Simulation summary

the reaction HfCpNCl2* → HfCpNCl* + Cl* on Hf/N-terminated HfN(100)
functional: optB88-vdW//rev-vdW-DF2
remark: the same calculation in rev-vdW-DF2 missed its lab check
activation energy from the adsorbed reactant: 0.08 eV

reaction H2* → 2 H* on Ni-terminated δ-Ni2Si(100) (axes b < a < c) precovered with 2.9 PF3 per nm², cell cross-section 1.05 nm^2
functional: r2SCAN+rVV10//rev-vdW-DF2
remark: the same calculation in rev-vdW-DF2 missed its lab check on clean surfaces' barriers
activation energy from the adsorbed reactant: 0.39 eV
reverse activation barrier from the separately adsorbed products: 0.39 eV
ETS relative to the gas-phase reactant: -0.39 eV
transition-state energy relative to that on the clean surface, both referenced to the gas phase: -0.08 eV

reaction NiCp2* → Ni(cyclo[CCHCHCHCH])(Cp)* + H* on Ni/Si-terminated NiSi(010) (axes b < a < c)
functional: r2SCAN+rVV10//rev-vdW-DF2
remark: the same calculation in rev-vdW-DF2 missed its lab check
activation energy from the adsorbed reactant: 0.93 eV
ETS relative to the gas-phase reactant: -1.14 eV

bond scission in HCOOH* to give HCO* and OH* on Mo(321) with a pre-existing CO adlayer of density 9.0 nm⁻², cell cross-section 1.11 nm^2
functional: optB88-vdW//rev-vdW-DF2
remark: the same calculation in rev-vdW-DF2 missed its lab check on clean surfaces' barriers; the surface itself rearranges; the layer has a lower arrangement that the search missed; the barrier may be too high, as the path starts above the reactants' lowest state; the layer rearranges into a higher form than its reference, and a lower one may exist; the search may have missed a lower arrangement of the layer
activation energy from the adsorbed reactant: 0.23 eV

elementary step Ir(acac)(CO)₂(ads) → Ir(CO)₂(ads) + acac(ads) on CH₃-precovered Ir(111) (6.2 CH₃/nm²), 1.61 nm² cell, acac: acetylacetonate
functional: RPBE//rev-vdW-DF2
remark: DFT didn't follow the whole path; the reactant is unbound in this method, so this means little
activation energy from the adsorbed reactant: 2.97 eV

dissociation of adsorbed Al(acac)(CH₃)₂ into adsorbed Al(acac)(CH₃) and CH₃ on Pt(111), acac: acetylacetonate
functional: rev-vdW-DF2
remark: this method missed its lab check; a bond is so stretched that an adsorbate may be little more than its pieces
activation energy from the adsorbed reactant: 0.27 eV

reaction Al(hfac)Cl2* → AlCl2* + hfac* on Al/Cu-terminated η2-CuAl(001) (axes b < c < a), hfac: hexafluoroacetylacetonate
functional: r2SCAN+rVV10//rev-vdW-DF2
remark: the same calculation in rev-vdW-DF2 missed its lab check
activation energy from the adsorbed reactant: 1.67 eV
ETS relative to the gas-phase reactant: -1.69 eV

BHOC(CF₃)(CHC(CF₃)(O))* → hfac* + BH* on Rh(100), hfac: hexafluoroacetylacetonate
functional: optB88-vdW//rev-vdW-DF2
remark: the same calculation in rev-vdW-DF2 missed its lab check; further bonds break past the saddle
activation energy from the adsorbed reactant: 0.75 eV

HCl dissociation (HCl* → Cl* + H*) on Al₃Ti(110), Al terminated, at a Cl precoverage of 11.4 per nm², cell cross-section 1.4 nm^2
functional: RPBE//rev-vdW-DF2
remark: the surface itself rearranges; the layer rearranges into a lower form than its reference; an adsorbed state may be short-lived; the layer has a lower arrangement that the search missed; counts from the reactant's rearranged layer; the top may be too high, as its layer is in a higher form than the reactant's; may include a further rebuilding of the surface
activation energy from the adsorbed reactant: 1.03 eV
reverse activation barrier from the separately adsorbed products: 1.21 eV

surface reaction C₂H₂(a) → 2 CH(a) on Si-terminated Mo₃Si (110) precovered with 11.8 N per square nanometre, cell cross-section 1.35 nm^2
functional: RPBE//rev-vdW-DF2
remark: the surface itself rearranges; the layer rearranges into a higher form than its reference, and a lower one may exist; the layer has a lower arrangement that the search missed; the layer rearranges into a lower form than its reference; may include a further rebuilding of the surface
activation energy from the adsorbed reactant: 0.98 eV
reverse activation barrier from the separately adsorbed products: 1.88 eV

the reaction CH2C(O)CHCCH* → CH2CCHCCH* + O* on Al/Ir-terminated IrAl(110) precovered with 11.7 Al per nm², 1.02 nm² cell
functional: optB88-vdW//rev-vdW-DF2
remark: the same calculation in rev-vdW-DF2 missed its lab check on clean surfaces' barriers; the surface itself rearranges
activation energy from the adsorbed reactant: 1.22 eV

dissociation of adsorbed Al(dmap)(CH₃) into adsorbed Al(CH₃) and adsorbed dmap on Al-terminated NiAl(100), dmap: 1-dimethylamino-2-propoxide
functional: r2SCAN+rVV10//rev-vdW-DF2
remark: the same calculation in rev-vdW-DF2 missed its lab check; the barrier may be far too high, as the path may not begin at the reactant's lowest pose; DFT didn't follow the whole path
activation energy from the adsorbed reactant: 0.64 eV

reaction Ru(C6H6)(chd)* → Ru(C6H6)* + chd* on Ru(0001) precovered with 3.8 NH per nm², 1.59 nm² cell, chd: 1,3-cyclohexadiene
functional: RPBE//rev-vdW-DF2
remark: only an estimate, as no saddle converged; the reactant is unbound in this method, so this means little
activation energy from the adsorbed reactant: 4.92 eV

the reaction Al(CH3CH(CH2)CH3)3* → Al(CH3CH(CH2)CH3)2* + CH3CH(CH2)CH3* on Al/Ru-terminated RuAl(110)
functional: rev-vdW-DF2
remark: this method missed its lab check
activation energy from the adsorbed reactant: 0.17 eV
ETS relative to the gas-phase reactant: -2.50 eV

dissociation of adsorbed CH₃NC(CH₂)NCH₂ into adsorbed CH₃NC(CH₂)N and CH₂ on the (101) surface of θ-CuAl₂, Al/Cu-terminated
functional: optB88-vdW//rev-vdW-DF2
remark: the same calculation in rev-vdW-DF2 missed its lab check
activation energy from the adsorbed reactant: 1.26 eV

decomposition of chemisorbed or physisorbed CO₂ to surface-bound CO and O on Si/Ti-terminated Ti₅Si₃(0001)
functional: r2SCAN+rVV10//rev-vdW-DF2
remark: the same calculation in rev-vdW-DF2 missed its lab check; run without spin, with rev-vdW-DF2's change with spin added; the program warned about an electronic state; the saddle is mainly another motion than the bond's breaking
activation energy from the adsorbed reactant: 0.56 eV
ETS relative to the gas-phase reactant: -1.90 eV

the reaction AlH(CH3)2* → Al(CH3)2* + H* on Al-terminated Al3Ta(110) precovered with 3.6 N(CH3)2 per nm², 1.4 nm² cell
functional: optB88-vdW//rev-vdW-DF2
remark: the same calculation in rev-vdW-DF2 missed its lab check on clean surfaces' barriers
activation energy from the adsorbed reactant: 0.49 eV
ETS relative to the gas-phase reactant: -0.53 eV
transition-state energy relative to that on the clean surface, both referenced to the gas phase: 0.67 eV

reaction RhCl(CO)2* → Rh(CO)2* + Cl* on Si-terminated MnP-type RhSi(011) (axes b < a < c) precovered with 3.8 N(CH3)2 per nm², cell cross-section 1.58 nm^2
functional: optB88-vdW//rev-vdW-DF2
remark: the same calculation in rev-vdW-DF2 missed its lab check on clean surfaces' barriers; the saddle has no imaginary mode on a rigid slab
activation energy from the adsorbed reactant: 0.27 eV
ETS relative to the gas-phase reactant: -3.08 eV
transition-state energy relative to that on the clean surface, both referenced to the gas phase: 0.29 eV

CH₃CH(CH₃)O* → CH₃C(CH₃)O* + H* on Co(0001)
functional: r2SCAN+rVV10//rev-vdW-DF2
remark: the same calculation in rev-vdW-DF2 missed its lab check
activation energy from the adsorbed reactant: 0.99 eV

decomposition of RhCl(CO)₂* to Rh(CO)₂* + Cl* over Al/Rh-terminated RhAl(110) in the presence of coadsorbed C₂H₅ (4.0 nm⁻²), cell cross-section 1.01 nm^2
functional: rev-vdW-DF2
remark: this method missed its lab check on clean surfaces' barriers
activation energy from the adsorbed reactant: 0.10 eV
ETS relative to the gas-phase reactant: -2.94 eV

SiFI₃* → SiI₃* + F* elementary reaction on Si-terminated ZrSi₂ ((021) facet, axes c < a < b)
functional: optB88-vdW//rev-vdW-DF2
remark: the same calculation in rev-vdW-DF2 missed its lab check; the path may rise further; only an estimate, as no saddle converged; further bonds break past the saddle
activation energy from the adsorbed reactant: 0.01 eV
ETS relative to the gas-phase reactant: -0.91 eV

elementary step SiCl₄* → SiCl₃* + Cl* on tetragonal WSi₂(112) (Si termination) with CO pre-adsorbed at 9.6 per nm², cell cross-section 1.24 nm^2
functional: RPBE//rev-vdW-DF2
remark: the surface itself rearranges; the layer rearranges into a lower form than its reference; the layer has a lower arrangement that the search missed; the barrier may be too high, as the path starts above the reactants' lowest state; counts from the reactant's rearranged layer; the top may be too high, as its layer is in a higher form than the reactant's; the search may have missed a lower arrangement of the layer; may include a further rebuilding of the surface; the layer is metastable; the barrier may be too low, as DFT didn't follow the whole path; the reactant is unbound in this method, so this means little
activation energy from the adsorbed reactant: 1.74 eV

reaction ScCp3* → Sc(cyclo[CCHCHCHCH])Cp2* + H* on Al/Sc-terminated Al3Sc(111) precovered with 6.9 CH3 per nm², cell cross-section 2.03 nm^2
functional: RPBE//rev-vdW-DF2
remark: the surface itself rearranges; the layer rearranges into a higher form than its reference, and a lower one may exist; the reactant is unbound in this method, so this means little
activation energy from the adsorbed reactant: 2.34 eV

reaction MoH(Cp)* → Mo(Cp)* + H* on Mo/Si-terminated tetragonal MoSi2(110)
functional: RPBE//rev-vdW-DF2
activation energy from the adsorbed reactant: 0.62 eV